First-principles data

VLi7As4 (C2/c, #15)
functional: r2SCAN
me* along b: 2.1 m_e
electron m* at 9° relative to the c axis: 2.1 m_e
electron effective mass at 9° from the normal to the bc plane: 4.6 m_e

CH3I (Pnma, #62)
functional: r2SCAN+rVV10
me*: 0.92 m_e

Sn4RhSc (I4/mcm, #140)
functional: r2SCAN
scandium 3d density of states at the Fermi energy per eV per scandium atom: 0.36
rhodium 4d density of states at the Fermi energy per eV per rhodium atom: 0.31
tin 5s density of states at the Fermi energy per eV per tin atom: 0.031
tin 5p density of states at the Fermi energy per eV per tin atom: 0.32

UMgKBr6 (P-31c, #163)
functional: r2SCAN+U
magnetic moment: 0.33 Bohr magnetons per atom

Al7Ag5 (Pm, #6)
functional: r2SCAN
mean atomic volume: 16.4 A^3/atom

K3ZnIn3Br8 (R-3m)
functional: r2SCAN+rVV10
calculated energy gap: 2.86 eV

V2Pd6Cu (Fmmm)
functional: r2SCAN
average atomic basin volume of vanadium from Bader analysis: 9.8 Å3
average atomic basin volume of palladium from Bader analysis: 16.2 Å3
average atomic basin volume of copper from Bader analysis: 11.3 Å3

ZrRhGa2 (Cmcm)
functional: r2SCAN
interband part of Im ε(ω) at a photon energy of 3 eV: 14
interband part of Im ε(ω) at a photon energy of 5 eV: 12

SrBa2F6 (Immm, #71)
functional: r2SCAN shifted to the HSE06 gap
RI (long-wavelength limit): 1.49
high-frequency dielectric constant ε∞: 2.23
n(589 nm): 1.50
long-wavelength birefringence: 0.001
birefringence Δn at 589 nm: 0.001
Abbe value: 95

Cu2Pd3Ba (P6/mmm, #191)
functional: r2SCAN
Vzz(Ba): 8.73 ×10²¹ V/m²
Ba quadrupolar asymmetry parameter ηQ: 0.00
absolute value of eQV_zz/h at the barium nucleus: 49.8 MHz
highest Ba NQR frequency: 24.9 MHz
Vzz(Pd): -10.7 ×10²¹ V/m²
Pd quadrupolar asymmetry parameter ηQ: 0.36

CoK2Cl4F2 (C2/m, #12)
functional: HSE06
calculated direct band gap: 1.78 eV

Pt8Al2Ge (C2/m)
functional: r2SCAN
ħω_p: 3.59 eV
RMS Fermi velocity: 4.56 ×10⁵ m/s
λ × ρ0: 19.0 ×10⁻¹⁶ Ω m²
smallest principal plasma frequency: 2.92 eV
largest intraband plasma frequency: 3.89 eV
product of resistivity and electron mean free path along the most favourable axis: 16.0 ×10⁻¹⁶ Ω m²